Calculated properties

When the reaction Si-O + H2O → Si-OH + H-O of one molecule with one Si-O bond in amorphous phase of Si₄O₅N₂ (one typical bond, r = 1.62 Å, θ(Si–O–Si) = 124°, nearest neighbors of attacked Si: 3 O and 1 N, of leaving O: 2 Si) is calculated with r2SCAN on r2SCAN+rVV10 geometries (remark: the same calculation in r2SCAN+rVV10 missed its lab check on reaction energies; a learned potential made the glass; the attacked bond doesn't fully break), the product-state energy with the free molecule plus empty glass as the zero of energy (negative = more stable) is 1.36 eV. When a B atom (bonded to 3 Cl, and to O of the surface) of intact adsorbed BCl3 on amorphous InGaZnO₄ bearing 6.9 OH groups per square nanometer (surface coverage 0.86 nm⁻²) is calculated with r2SCAN+rVV10 (remark: one small patch, and a learned potential made the glass; the surface is metastable, as it has a lower form; a bond of the surface opens), the shortest B–Cl bond is 1.82 Å, the largest bond length d(B–Cl) is 2.01 Å, the boron–oxygen bond distance to the surface is 1.37 Å and the Δz above the uppermost heavy atom of the adsorbate-free surface is -0.4 Å. We ran PBE0-D3(BJ) on the gas-phase reaction Ru(C2H4)(CO)4 → Ru(C2H4)(CO)3 + CO (remark: this method missed its lab check) and found that its BDE at 298 K is 146.2 kJ mol⁻¹ and its ΔS(298 K, 1 bar) for the reaction is 161 J/(mol K). We ran transition-state theory on r2SCAN+rVV10 on the reaction Si-O + HF → Si-F + H-O of one molecule with one Si-O bond in amorphous Zn2SiO4 (at one 1.65 Å bond picked as typical, with the attacked Si bonded to 4 O, and the leaving O to 1 Si and 2 Zn at angles of 117° and 134° to the bond) (remark: not checked against measurements; a learned potential made the glass; other bonds change too; the search is unsure in glasses with a metal; the highest of 3 saddles; no tunnelling or back reaction) and found that its log10 per-bond rate (s⁻¹, equilibrated with 1 bar of gas, 400 °C) is -1.3 and its log10 per-bond rate (s⁻¹, equilibrated with 1 bar of gas, 900 °C) is 1.5. We ran r2SCAN ΔSCF on the hydrogen–vacancy complex (Hᵢ–V_Y) in cubic yttrium(III) oxide [Ia3̄, #206] (charge -2, on the Y site with 6 O at 2.25 to 2.33 Å, atom: O with 1 H at 0.98 Å and 3 Y at 2.33 to 2.42 Å, 1.0 Å from the defect) (remark: such values missed their lab check) and found that its O 1s BE shift vs. pristine crystal is 1.53 eV, its initial-state contribution to the O 1s core-level shift relative to the perfect crystal is 0.64 eV and its screening contribution to the O 1s binding-energy shift with respect to the pristine crystal is 0.89 eV. When SiF* on Si-terminated Mo₅Si₃(110) is calculated with rev-vdW-DF2, the shortest interfacial Si–Mo bond, adsorbate Si to surface Mo is 2.40 Å, the shortest adsorbate-surface Si-Si bond length is 2.71 Å and the intra-adsorbate F–Si bond length is 1.61 Å. We ran harmonic transition-state theory on rev-vdW-DF2 on the elementary step Al(C₂H₅)₃Cl* + Ti(CH₃)Cl₂* → Al(C₂H₅)₂Cl* + Ti(C₂H₅)(CH₃)Cl₂* on Al-terminated Al₃Ti(110) (remark: this method missed its lab check on barriers; the saddle is only one stage's, and another may be higher; the barrier may be too low, as DFT didn't follow the whole path; DFT didn't follow the whole path) and found that its log₁₀(k1/s⁻¹), forward step, per site with θ = 1 for each adsorbed reactant, T = 200 °C is 6.5, its log₁₀(k1/s⁻¹), forward step, per site with θ = 1 for each adsorbed reactant, T = 300 °C is 7.4, its log₁₀(k1/s⁻¹), forward step, per site with θ = 1 for each adsorbed reactant, T = 400 °C is 8.0 and its log10 of the site-normalized backward rate constant in s⁻¹ at unit coverages, 300 °C is 3.3. When Al(CH₃CH(CH₂)CH₃)F* on Al/Co-terminated CoAl(110) is calculated with rev-vdW-DF2, the shortest interfacial Al–Co bond, adsorbate Al to surface Co is 2.43 Å, the shortest adsorbate-surface Al-Al bond length is 2.70 Å, the shortest interfacial F–Al bond, adsorbate F to surface Al is 1.98 Å, the intra-adsorbate Al–C bond length is 1.97 Å, the r_max(C–C), adsorbate-internal bonds is 1.54 Å and the intra-adsorbate Al–F bond length is 1.81 Å. We ran HSE06 on r2SCAN geometries on a Ga atom (neighbours O at 1.83, 1.84 and 1.85 Å; H at 1.86 Å; nearest metal Ga at 2.92 Å; 1.81 Å from the defect) at an O vacancy holding one H (charge 0; as H on metal; the missing O was bonded to 3 Ga; nearest metals Ga at 1.8 Å, Ga at 1.9 Å, Ga at 2.3 Å, Ga at 2.9 Å and Ga at 3.3 Å) in amorphous gallium zinc oxide with an atomic Ga:Zn ratio of 5:1 (remark: a learned potential made the glass; this form is never the stable one in HSE06) and found that its atomic s spin population ρs in the PAW sphere is 0.033 electrons, its np↑ − np↓ within the atomic PAW sphere is 0.056 electrons and its d contribution to the atomic spin moment inside the PAW sphere is 0.018 electrons. We ran DFT (LDA) on ZrO₂ in the polar orthorhombic Pca2_1 structure with Ga replacing 3.12% and Sc replacing 3.12% of the cations, charge-balanced by vacancies on 1.56% of the O sites (relaxed lattice parameters and positions (zero stress), one Zr₃₀GaScO₆₃ SQS, no configurational averaging) (remark: not checked against measurements) and found that its a is 5.197 Å, its cell length b is 5.010 Å and its lattice constant c is 5.033 Å. When the reaction Si-O + HF → Si-F + H-O of one molecule with one Si-O bond in porous organosilicate glass (SiCOH) with two methyl groups to three Si (modelled as Si27C18O45H54) (mean over 3 typical bonds) is calculated with r2SCAN on r2SCAN+rVV10 geometries (remark: barely checked against measurements; the glass is a bond-switching model; probably about 0.2 eV too low, to judge by coupled cluster on molecules), the transition-state energy relative to the gas-phase molecule and pristine glass is 1.02 eV and the activation energy Ea from the lowest-energy pre-reaction state at the bond is 1.39 eV. We ran DFT-PBEsol on lanthanum diiodide (LaI₂) [I4/mmm, #139] (DFT-r2SCAN optimised crystal structure) (remark: without dispersion, so weakly bound layers or chains may lie too far apart) and found that its areal ballistic conductance for transport normal to the (001) plane is 0.0373 ×10¹⁵ S/m², its areal ballistic conductance for transport normal to the (100) plane is 0.218 ×10¹⁵ S/m², its areal ballistic conductance for transport normal to the (110) plane is 0.241 ×10¹⁵ S/m², its areal ballistic conductance for transport normal to the (101) plane is 0.211 ×10¹⁵ S/m² and its areal ballistic conductance for transport normal to the (111) plane is 0.237 ×10¹⁵ S/m². We ran rev-vdW-DF2 on the (111) surface of ScSi [Cmcm] (outer planes as cut: Si/Si/Sc/Sc at depths of 0.0/1.7/1.9/2.5 Å, axes: 4.0 × 9.9 × 3.7 Å) (remark: not checked against measurements) and found that its vacuum work function is 5.10 eV. When a Ga dangling bond (backed by three As) with added F near the interface of Al2O3 on In0.5Ga0.5As(110) (0.8 Å into the In0.5Ga0.5As from interface 2, the lower (110) face of In0.5Ga0.5As against Al2O3) is calculated with DFT (r2SCAN) (remark: one site in one model; the site was built around H, so may be tight; a lower structure may be missing; a nearby site is lower; a lower state of another sort isn't counted; not checked against measurements), the energy of reaction for passivation, with the atomic chemical potential fixed by F₂ molecules and EF at the centre of the In₀.₅Ga₀.₅As band gap (negative if energy is released) is -3.77 eV and the passivation reaction energy (negative if exothermic) from HF, releasing 1/2 H2 (Fermi level at mid-gap of In0.5Ga0.5As) is -0.95 eV. We ran HISS on iron at a substitutional site (FeC) in carbon (C) [Fd3̄m, #227] (net magnetization 0 μB (q = 0), 1 μB (q = -1)) (remark: such values missed their lab check) and found that its PL FWHM (0 K, electron capture, initial charge 0) is 0.27 eV and its full width at half maximum of the emission band at 0 K for hole capture at charge -1 is 0.31 eV. We ran PBEsol ΔSCF on r2SCAN+rVV10 geometries on a surface Ru atom (bonded to 9 Ru, and to F of the adsorbate; 1.2 Å below the adsorbate-free surface's top heavy atom) beside reacted CF2 (split into CF (on Ru) and F (on Ru)) on (2×2)-O_hcp/Ru(0001) at θ_O = 0.25 (surface coverage 0.99 nm⁻²) (remark: its lab check passed, but had no case like this; other products may be lower) and found that its Ru 3d5/2 BE (vs. EF, one-point calibration to experiment) is 279.80 eV and its ΔBE(Ru 3d5/2) vs. the substrate peak is -0.19 eV.